Compound & Case & Method & Remark & I$_{IR}$ per cell (E ⊥ surface) [km/mol] \\
\hline
β-Si$_3$N$_4$(0001) with 6.0 NH$_2$/nm² and 6.0 NH/nm² & band of the antisymmetric N-H stretch of weakly hydrogen-bonded NH2 bonded to Si (one mode per cell) at the reacting site before the step N-H* + SiHCl3 → N-SiHCl2* + HCl, 1.5 nm² cell & PBEsol & not checked against measurements & 7.7 \\